Computed values

InGa2Se2 in R3m was studied in PET-OMat-S (machine-learned potential), where its softest optical mode frequency at q = 0 (negative if unstable) equals 57.34 cm⁻¹. La2InCu in Fm-3m was studied in DFT (LDA), where its density of states within about 0.2 eV of the Fermi energy equals 1.132 states/eV per atom and its mean Fermi speed equals 2.573 10⁵ m/s. Within rMGGAC, Ga2S5 in C2/m is found to have a calculated energy band gap of 1.95 eV. PbSi3CGe3 in Pmm2 was studied in DFT-HSE06 (remark: doubtful), where its calculated energy band gap equals 0.35 eV. Within SevenNet-l3i5 (machine-learned potential), Cd2Si2Bi3Sb in C2 is found to have a softest optical mode frequency at q = 0 (negative if unstable) of 16.15 cm⁻¹. Within DFT (LDA), MoCo in P4/mmm ((001) in-plane biaxial strain of +1%) is found to have a volume per atom of 12.4 Å³ per atom. ordered MoAs0.5P0.5 in Imm2 was studied in SevenNet-0 (machine-learned potential), where its volume per atom equals 15.9 Å³ per atom. BeHg3S2Se2 in Fmm2 was studied in optPBE-vdW, where its compression modulus equals 51 GPa.